crystal; space group; case; method; remark; result
amorphous 2:2:1 indium-gallium-zinc oxide; -; mean spectrum of 64 random O atoms, 1 eV-broadened spectrum of the pristine material, energy-calibrated to the exp. ZnO peak; r2SCAN with a full core hole; "not checked against measurements; a learned potential made the glass"; peak cross-section of the O K-edge absorption (the only peak) 0.94 Mb
amorphous Ga2O3; -; "O atom (bonded to 3 Ga; 3.01 Å from the defect) (the lower in coupling of 2 such) at an O vacancy holding one H (charge -1; as H on metal; the missing O was bonded to 3 Ga; nearest metals Ga at 1.7 Å, Ga at 1.7 Å, Ga at 2.0 Å, Ga at 3.3 Å and Ga at 3.3 Å)"; HSE06 on r2SCAN geometries; "such values missed their lab check; a learned potential made the glass; metals trap two of the electrons"; quadrupole coupling C_Q of ¹⁷O 5.94 MHz
reaction Rh(C2H4)2(acac)* → Rh(C2H4)(acac)* + C2H4* on Rh(211) precovered with 7.9 NH per nm²; -; 1.78 nm² cell, acac: acetylacetonate; rev-vdW-DF2; a lower path, on which other bonds change too, may exist; "Rh-C distance in the transition state (breaking bond) 3.09 Å; magnitude of the transition state's imaginary frequency (rigid slab) 81 cm-1; net Bader charge on the adsorbate in the transition state -0.20 e; zero-point correction to the forward barrier -0.09 eV"
bare monoclinic HfO2(-111); -; "C atom (bonded to 3 H and N; C-N 1.45 Å; one of 7 alike) of intact adsorbed Hf(NMe2)4, coverage 0.76 per nm²"; HSE06 ΔSCF on r2SCAN+rVV10 geometries; not checked against measurements; core-level C 1s binding-energy shift (relative to C bonded to 3 H and N in gaseous Hf(NMe2)4, a mean over 8 such atoms) -0.48 eV
gas-phase ion-pair formation e⁻ + V(OH)(OEt)3 → V(OH)(OEt)2⁺ + OEt⁻ + e⁻; -; -; B2GP-PLYP-D3(BJ)//ωB97X-D3(BJ); not checked against measurements; thermochemical threshold energy at 0 K 8.50 eV
the aqueous cleavage of the Si-Si bond of SiH2(SiH3)-SiH3 (a cluster model of silicon) by F⁻; -; 4 further explicit waters, etchant at 1 mol/L, associative path; PBE0-D3(BJ)/SMD//B3LYP-D4; this method missed its lab check; "Gibbs energy barrier at 25 °C (largest rise from the reactants or any minimum reached first) 111.5 kJ/mol; log10 of the Eyring rate per bond in s⁻¹ (25 °C, 1 mol/L of etchant) -6.7"
amorphous-phase Ti30Si45C25; -; melt-and-quench structure, atoms held fixed; r2SCAN + Kubo-Greenwood on PBEsol geometries; "this method missed its lab check on glasses; glasses richer in Si come out far too low; some light atoms bonded to each other; not fully relaxed; a learned potential made the glass"; residual resistivity 195 μΩ cm
fluorinated α-Al2O3(0001) with 15.3 F/nm²; -; top Al atom (originally bonded to 3 O and 3 F) carrying 2 NH2 (the surface has 2 F fewer), 1.37 nm² surface cell; r2SCAN+rVV10; a state may be metastable; "Bader charge of the Al atom 2.58 e; total Bader charge of the ligands -1.60 e; outward displacement of the Al atom 0.10 Å; length of the Al atom's shortest bond to the surface 1.79 Å; number of the Al atom's remaining bonds to the surface 4"
N2H4 on the clean rutile SnO2(110) surface; -; coverage 0.78 × 10¹⁴ cm⁻², molecular state; r2SCAN+rVV10; -; "deformation energy of the surface 0.73 eV; deformation energy of the adsorbate 0.47 eV; interaction energy of the deformed adsorbate and surface -3.74 eV; nonlocal dispersion term of the adsorption energy -0.31 eV; zero-point energy change on adsorption 0.10 eV; highest harmonic wavenumber of the adsorbate 3515 cm-1"
tetragonal HfSiO4; I41/amd; Er-on-Si substitution; r2SCAN with HSE06 band edges + a polaron self-interaction correction; "the host's gap may be too narrow; the carriers probably lie mostly on the host's atoms; this method missed its lab check; 4f levels left out"; "transition level above valence band (0/-1) 2.08 eV; transition level below conduction band (0/-1) 5.17 eV"
2-atom cluster of zinc on an α-cristobalite SiO2(101) slab terminated with 4.9 single silanols nm⁻²; -; most stable structure located, not reacted with the substrate; PBEsol; the same calculation in r2SCAN+rVV10 missed its lab check; "binding energy per atom against isolated adatoms (positive if bound) 0.07 eV; energy to detach one atom as an isolated adatom 0.14 eV; energy per atom relative to the bulk metal 1.45 eV; binding energy per atom against free atoms (positive if bound) 0.14 eV"
borosilicate glass with four B to 15 Si (modelled as Si30B8O72); -; one N2 molecule; transition-state theory on PBE0-D3(BJ) on r2SCAN+rVV10 geometries; "not checked against measurements; the glass is a bond-switching model; may hold only below about 10^5 Pa; uncertain by an order of magnitude or more; a real film may be far more permeable"; log10 of the permeability in mol/(m s Pa) (dilute gas, 25 °C, median over 5 cells) -29.4
a Si dangling bond (backed by three N) with added S near the interface of SiO2 on Si3N4; -; 6.8 Å into the amorphous Si3N4 from interface 1; r2SCAN; "one site in one model; a nearby site is lower; a lower state of another sort isn't counted; the site was built around H, so may be tight; a lower structure may be missing; the passivant also bonds to other atoms; its rebonding leaves an atom further out short of a bond; not checked against measurements"; binding energy (positive if bound) relative to a free S atom (charge 0 before and after) 3.36 eV
trigonal Ta2N; P-31m; Cd diffusion by exchange with a vacancy, Ta-site substitutional–vacancy pair, vacancy also on the Ta site; optB86b-vdW on r2SCAN geometries; "not checked against measurements; activation energies built on it missed their lab check"; "migration barrier (within the (001) plane) 3.88 eV; upper bound on the migration barrier (in all three dimensions) 4.43 eV; top of the highest hop in which the guest moves (above the lowest guest-vacancy pair) 0.92 eV"
the gas-phase dissociative electron attachment e⁻ + GaPhCl2 → GaPhCl⁻ + Cl; -; -; CCSD(T)//ωB97X-D3(BJ); not checked against measurements; thermochemical threshold energy at 0 K 2.21 eV
vapor-phase ligand metathesis of RhCl3 with GeH4 giving RhHCl2 and GeH3Cl; -; -; transition-state theory with Eckart tunneling on PW6B95-D3(BJ)//ωB97X-D3(BJ); "not checked against measurements; in ωB97M-V at 300 °C it's limited by collisions, so only an upper bound; a ground state's spin is unsure; needs a change of spin, so may be far slower; another path, which needs no crossing of spins, may set the rate; overstated, as the saddle lies below the reactants"; "log10 of the rate constant in cm³ molecule⁻¹ s⁻¹ (100 °C, triplet path, high-pressure limit) -9.5; log10 of the rate constant in cm³ molecule⁻¹ s⁻¹ (200 °C, triplet path, high-pressure limit) -9.5; log10 of the rate constant in cm³ molecule⁻¹ s⁻¹ (300 °C, triplet path, high-pressure limit) -9.5; log10 of the rate constant in cm³ molecule⁻¹ s⁻¹ (400 °C, triplet path, high-pressure limit) -9.6"